Calculated properties

Q: What does ωB97M-V//ωB97X-D3(BJ) give for the gas-phase dissociation Nb(OMe)3⁺ → Nb(OMe)2 + OCH3⁺ (rearranged) (remark: not checked against measurements)?
A: The ΔE of dissociation at 0 K is 5.53 eV.

Task: estimate the r²SCAN result for the Σ5 (110)/(7-10)[001] asymmetric tilt grain boundary in bcc W.
Answer: largest interstitial void radius, measured to the nearest nucleus 2.19 Å

Task: estimate the r²SCAN result for a Zn atom (bonded to 4 O; 2.78 Å from the defect) at an O vacancy (charge +2; the missing O was bonded to 2 Ga and 2 Zn; nearest metals Ga at 2.1 Å, Zn at 2.4 Å, Zn at 2.8 Å, Ga at 3.0 Å and Zn at 3.4 Å) in amorphous oxide of Ga and Zn in the atomic ratio 1:2 (remark: such values missed their lab check; a learned potential made the glass; includes a lasting rearrangement of the glass).
Answer: ⁶⁷Zn quadrupole coupling constant (C_Q) 30.0 MHz and quadrupolar asymmetry parameter η_Q 0.41

Q: What does r2SCAN-D4//ωB97X-D3(BJ) give for gaseous Ir(dmae) (name: (2-dimethylaminoethoxo)iridium)?
A: The relative electronic energy of the triplet (singlet = 0) is 0.23 eV.

Q: What does r²SCAN give for Rh substituting for Si at the Lomer dislocation in Si (silicon) (space group Fd-3m) (Burgers vector 1/2⟨110⟩, line along ⟨110⟩, glide plane (001), core structure: 5/7 ring, one defect per 15.4 Å of line) (remark: not checked against measurements; the crystal between the cell's cores is strongly sheared)?
A: The +1/0 charge-state transition energy in the bulk crystal, away from the dislocation, referenced to the bulk valence band edge is 0.43 eV and the 0/-1 charge-state transition energy in the bulk crystal, away from the dislocation, referenced to the bulk valence band edge is 0.72 eV.

Q: What does r2SCAN+rVV10 give for phenol adsorbed on α-cristobalite SiO2(101) with 2.4 OSiMe3 and 2.4 OH per nm² (coverage 0.61 per nm², intact) (remark: distant slab atoms move, so it may depend on the cell's size; one of several forms of this termination)?
A: The E_def(surface) is 0.17 eV, the distortion energy of the adsorbate, E_dist,ads is 0.02 eV, the interaction energy between the distorted adsorbate and distorted surface is -1.11 eV and the nonlocal dispersion contribution to the adsorption energy is -0.40 eV.

Q: What does r2SCAN+rVV10 give for an N atom (bonded to 2 H and C, and to Si of the surface) of intact adsorbed tBuNH2 on CoSi2(111) without adsorbates, its outer trilayer consisting of one Co plane between two Si planes (coverage 0.91 per nm²)?
A: The distance from N to its nearest bonded H neighbour is 1.02 Å, the longest N-H bond distance is 1.03 Å, the N–C bond length is 1.52 Å, the d(N–Si_surf) is 1.97 Å and the vertical offset Δz from the highest non-H atom of the pre-adsorption surface is 1.8 Å.

Q: What does GGA-PBEsol give for the band of the Si-N stretch of NH2 bonded to Si (mixed with the motion of the slab's own bonds; one mode per cell) at the reacting site before the step N-H* + SiH2I2 → N-SiH2I* + HI on β-Si3N4(0001) surface terminated with 6.0 NH2 and 6.0 NH per nm² (1.5 nm² cell)?
A: The mean bond distance of the stretching bonds is 1.732 Å.

Q: What does HSE06 on r2SCAN+rVV10 geometries give for SrGeO3 (defect pyrochlore) (stress-free, space group Fd-3m) (remark: not checked against measurements; the defect-pyrochlore cell's phonons weren't tested)?
A: The theoretical band gap is 1.12 eV.

Q: What does HSE06-D3(BJ)//r2SCAN+rVV10 give for the reaction Hf* + 4 Cl* + 4 CH3OH(g) → Hf vacancy + Hf(OCH3)4(g) + 4 HCl(g) at a top Hf atom (originally bonded to 4 O and 3 Cl) on chlorine-terminated m-HfO2(-111) with a Cl surface density of 9.2 nm⁻² (1.31 nm² cell) (remark: r2SCAN+rVV10 missed its lab check on which materials etch; includes the strain of a crowded layer; may include a rearrangement of the surface)?
A: The overall reaction energy per removed atom is 3.08 eV.

Task: estimate the r2SCAN+rVV10 result for the reaction MoCl5 → MoCl4* + Cl* at a full inhibitor layer of pyridine (bound by pyridine → C5H4N* + ½ H2; 4.6 per nm²) on clean Mo(110) (1.54 nm² cell) (remark: not checked against measurements; other bonds change too).
Answer: reaction energy to the adsorbed products, relative to the separated reactants -2.32 eV

Task: estimate the r2SCAN + Boltzmann transport with a constant mean free path result for CdPd3O4 (space group Pm-3n) (r2SCAN structure) (remark: this method missed its lab check; it has a gap, or nearly one, in some functional, so may be no metal; the mean Hall coefficient's sign depends on the scattering that is assumed; the bands' parts of the mean Hall coefficient nearly cancel, so unequal scattering could change even its sign).
Answer: ordinary Hall coefficient for ω_cτ ≪ 1 at 295 K (R_H < 0 for electrons) -5.28 ×10⁻¹⁰ m³/C